compound	symmetry	case	method	remark	E$_{form}$ [eV]
Hf6SiBi2	P31m	neutral Hf vacancy (11-fold site), 27-atom cell, from the pure elements	r²SCAN	-	1.2
CsHgAlF6	P312	neutral Hg interstitial, 27-atom cell, from the pure elements	r²SCAN	-	0.4
ordered Mg$_{0.25}$Cd$_{0.125}$Zn$_{0.625}$O	P3m1, trigonal	neutral $\mathrm{V_{Zn}}$ defect (site 2 of 5), 64-atom simulation cell, with respect to the elemental phases	r²SCAN+D3(BJ)-ATM	-	6.3
Sn$_{2}$AgTeSe$_{3}$	R$\bar{3}$m, rhombohedral	neutral $\mathrm{N_{i}}$ defect, 28-atom simulation cell, with respect to the elemental phases	r²SCAN	-	1.6
CdK$_{2}$AsH	P2$_{1}$/m, monoclinic	neutral $\mathrm{O_{i}}$ defect, 30-atom simulation cell, with respect to the elemental phases	BLYP+D3	doubtful: it includes the strain energy of another functional's geometry	-4.0
RhIn$_{5}$ intermetallic	Pmma, orthorhombic	neutral $\mathrm{V_{In}}$ defect (site 1 of 4), supercell of 24 atoms, under rhodium-rich conditions	PBEsol	-	0.8
WNb$_{2}$Se$_{2}$Te$_{4}$	P3m1, trigonal	neutral $\mathrm{W_{Te}}$ defect (site 4 of 4), 36-atom simulation cell, with respect to the elemental phases	vdW-DF-cx	doubtful: it includes the strain energy of another functional's geometry	3.3
Sc2NiIn	P4/mmm	neutral C interstitial, 32-atom cell, from the pure elements	LDA	doubtful: it includes the strain energy of another functional's geometry	-1.1
NpAsSe	P4/nmm, tetragonal	neutral $\mathrm{V_{Se}}$ defect, 24-atom simulation cell, with respect to the elemental phases	SOGGA	doubtful: it includes the strain energy of another functional's geometry	3.9
ordered Mg$_{0.375}$Zn$_{0.625}$S	P3m1, trigonal	neutral $\mathrm{V_{Zn}}$ defect (site 3 of 5), 48-atom simulation cell, with respect to the elemental phases	r²SCAN	-	4.9
Mg5CuZn4	P4/mmm	neutral O interstitial, 40-atom cell, from the pure elements	PBEsol	-	-3.2
PtPd$_{9}$Zn$_{2}$ intermetallic	P4/mmm, tetragonal	neutral $\mathrm{Pt_{Zn}}$ defect, 48-atom simulation cell, with respect to the elemental phases	r²SCAN	-	1.1
SrRuSi$_{3}$ (strontium ruthenium silicide)	I4mm, tetragonal	neutral $\mathrm{Si_{Ru}}$ defect, 25-atom simulation cell, with respect to the elemental phases	HSE06	doubtful: it includes the strain energy of another functional's geometry	1.1
ordered In$_{0.875}$Ga$_{0.125}$P$_{0.5}$As$_{0.5}$	Pmm2, orthorhombic	neutral $\mathrm{V_{In}}$ defect (site 2 of 4), 32-atom simulation cell, with respect to the elemental phases	r²SCAN	doubtful	4.0
In$_{4}$NP$_{3}$	Pmm2, orthorhombic	neutral $\mathrm{N_{P}}$ defect (site 2 of 2), 32-atom simulation cell, with respect to the elemental phases	PET-OMat-S (machine-learned potential)	-	1.2
SnGe14Si	P3m1	neutral Ge vacancy (site 3 of 14), 64-atom cell, from the pure elements	PET-OMat-S (machine-learned potential)	-	2.2
La$_{2}$Ag$_{4}$ZnAl$_{3}$ intermetallic	C222, orthorhombic	neutral $\mathrm{La_{Al}}$ defect (5-fold site), 30-atom simulation cell, with respect to the elemental phases	HSE06	doubtful: it includes the strain energy of another functional's geometry	1.8
Zr$_{2}$TiMoC$_{4}$ (zirconium titanium molybdenum carbide)	C2/m, monoclinic	neutral $\mathrm{V_{C}}$ defect (next to 1 Mo, 2 Ti and 3 Zr), 32-atom simulation cell, with respect to the elemental phases	PET-OMat-S (machine-learned potential)	-	0.4
Co$_{2}$PtNi intermetallic	I4/mmm, tetragonal	neutral $\mathrm{Pt_{Co}}$ defect, 36-atom simulation cell, with respect to the elemental phases	MACE-MPA-0 (machine-learned potential)	-	0.1
HfZr$_{6}$N$_{7}$ (hafnium zirconium nitride)	C2/m, monoclinic	neutral $\mathrm{V_{N}}$ defect (site 4 of 4), 28-atom simulation cell, with respect to the elemental phases	PBEsol	-	3.4
SrAl intermetallic	Cmcm, orthorhombic	neutral $\mathrm{V_{Al}}$ defect (4-fold site), supercell of 32 atoms, under aluminum-rich conditions	rMS-RPBEl	doubtful: it includes the strain energy of another functional's geometry	1.0
ordered In$_{0.125}$Ga$_{0.875}$P$_{0.875}$As$_{0.125}$	Cm, monoclinic	neutral $\mathrm{P_{Ga}}$ defect (site 3 of 4), 32-atom simulation cell, with respect to the elemental phases	PBEsol	-	2.5
ordered Cd$_{0.6}$Zn$_{0.4}$S$_{0.8}$Te$_{0.2}$	Imm2, orthorhombic	neutral $\mathrm{Te_{Zn}}$ defect (next to 4 S), 30-atom simulation cell, with respect to the elemental phases	PET-OMAD-S (machine-learned potential)	-	3.1
LaAu2GaSi	P4/nmm	neutral Ga-on-La antisite, 40-atom cell, from the pure elements	PBEsol	-	4.2